Simulation summary

Co2HfGa (space group P4/mmm) was studied in LDA, where its electronic DOS in a window of about ±0.4 eV centered on the Fermi energy equals 0.736 states/eV per atom.
Within PBEsol+DMFT, PtNiAl2 (space group Fm-3m) is found to have a maximum long-time d-shell magnetic moment in the paramagnetic phase of 0.059 Bohr magnetons, a maximum equal-time d-shell moment of 0.925 Bohr magnetons and an effective mass enhancement of 1.130.
Within SevenNet-l3i5 (machine-learned potential), KLi2Sb (space group Fm-3m) is found to have a second-order elastic constant C11 of 45.63 GPa, a second-order elastic constant C12 of 17.92 GPa and a second-order elastic constant C44 of -6.03 GPa.
Within r²SCAN, HfS (space group I4_1md) (in the TiS lattice) (remark: doubtful: so small a gap may close between the k-points) is found to have a calculated band gap E_g of 0.02 eV.